Computed values

[r²SCAN, against HSE06's band edges] ZnAl2S4 (zinc thioaluminate) in P21, monoclinic, phosphorus-for-sulfur substitution: donor transition level below the conduction band minimum = 3.83 eV, dopant acceptor level above the valence band maximum = 0.93 eV, depth of the defect's deepest level from the nearer band edge = 0.93 eV
[r²SCAN+rVV10, against HSE06's band edges] Ba2BiInSe5 in Cmc21, interstitial H: donor transition level below the conduction band minimum = 0.39 eV, acceptor level position above E_v = 1.39 eV, depth of the defect's deepest level from the nearer band edge = 0.39 eV
[r²SCAN+rVV10, against HSE06's band edges] Cs2AgRhCl6 in Fm-3m, cubic, hydrogen in an interstitial position: donor transition level below the conduction band minimum = 0.46 eV, acceptor level position above E_v = 1.98 eV, depth of the defect's deepest level from the nearer band edge = 0.46 eV
[r²SCAN+rVV10, against HSE06's band edges] NaTaO2 in P63/mmc, hexagonal, hydrogen in an interstitial position: donor transition level below the conduction band minimum = 1.01 eV, H_i acceptor level above the VBM = 1.41 eV, depth of the defect's deepest level from the nearer band edge = 1.01 eV
[r²SCAN, against HSE06's band edges] AcCuSe2 in P21/c, monoclinic, hydrogen in an interstitial position: donor transition level below the conduction band minimum = 1.03 eV, H_i acceptor level above the VBM = 0.82 eV, depth of the defect's deepest level from the nearer band edge = 0.82 eV
[r²SCAN+rVV10, against HSE06's band edges] KBeSb in P63/mmc, hexagonal, hydrogen in an interstitial position: donor transition level below the conduction band minimum = 1.24 eV, H_i acceptor level above the VBM = 0.16 eV, depth of the defect's deepest level from the nearer band edge = 0.16 eV
[r²SCAN+rVV10, against HSE06's band edges] Rb3SbTe4 in R3c, rhombohedral, hydrogen in an interstitial position: donor transition level below the conduction band minimum = 0.44 eV, H_i acceptor level above the VBM = 1.00 eV, depth of the defect's deepest level from the nearer band edge = 0.44 eV
[r²SCAN+rVV10, against HSE06's band edges] Y2TeS2 in C2/c, monoclinic, phosphorus-for-sulfur substitution: donor transition level below the conduction band minimum = 1.51 eV, dopant acceptor level above the valence band maximum = 0.78 eV, depth of the defect's deepest level from the nearer band edge = 0.78 eV